compound & space group & case & method & remark & result & measured \\
\hline
(001)-oriented NbMoSi surface & Pnma & 4.0 Å thin film & HSE06 hybrid DFT & doubtful: it includes the strain energy of another functional's geometry & surface energy γ 2.75 J/m2 & - \\
CaAlAsO & P63mc & (11-20) surface, 3.9 Å film & HSE06 hybrid DFT & - & average nearest-neighbor distance ⟨dNN⟩ 1.984 angstrom; slab thickness between the outermost nuclei 2.532 angstrom; shortest nearest-neighbor distance 1.693 angstrom & - \\
Sc3NiGa3Ge2 & P31m & - & HSE06 hybrid DFT & - & near-Fermi-level density of states (DOS, window half-width ≈ 0.4 eV) 0.388 states/eV per atom & - \\
Sc5As2Se2 & Cmce & vanadium at the Sc position (next to 4 As and 2 Se), site fraction 1/20 & HSE06 hybrid DFT & - & near-Fermi-level density of states (DOS, window half-width ≈ 0.4 eV) 0.529 states/eV per atom & - \\
InGaSb2 & P3m1 & - & MS-B86bl & - & computed band gap 0.00 eV & Ga0.5In0.5Sb (alloy, F-43m): band gap = 0.34 eV \\
ScNb2Al & P4/mmm & Ti_Sc, site fraction 1/8 & r2SCAN+D3(BJ) & - & ΔE_sub -0.26 eV & - \\
Ir4Rh & C2/m & Pd_Rh, site fraction 1/6 & optPBE-vdW & - & near-Fermi-level density of states (DOS, window half-width ≈ 0.4 eV) 1.043 states/eV per atom & - \\
ZrTi3Au4 & P4mm & Hf_Zr, site fraction 1/4 & SevenNet-l3i5 (machine-learned potential) & - & ΔE_sub -0.02 eV & - \\
MAX-phase Ti2GaN & - & Co_Ga, site fraction 1/8 & PBEsol+DMFT & - & max. long-lived d moment (PM state) 0.638 μB; largest instantaneous d-electron local moment 1.593 μB & - \\
Cd2ZnSSe2 & P3m1 & (11-20) surface, 10.3 Å film & optPBE-vdW & - & VBM depth below vacuum 5.93 eV & - \\
Ti6O11Cl & Cm & dopants far apart & DFT (PBEsol) & - & minimum distance between the two chlorine atoms 4.756 angstrom & - \\
Zr3RuZn2 & P-3m1 & - & MACE-MPA-0 (machine-learned potential) & without LO-TO splitting & top zone-centre optical mode 195 cm-1 & - \\